Formula	System	Theory	Remark	Final-state (screening) part of the Al 2p3/2 shift (relative to the substrate's own line) [eV]
AlN (0001) face with adsorbed fluorine (F/top-layer Al atomic ratio = 0.75)	surface Al atom (bonded to 3 N and F; 1.8 Å below the adsorbate-free surface's top heavy atom) beside intact adsorbed TiCl4, 1.00 nm⁻² coverage	r2SCAN ΔSCF on r2SCAN+rVV10 geometries	its lab check passed, but had no case like this; the slab has an unscreened polarization field; a bond of the surface opens	0.27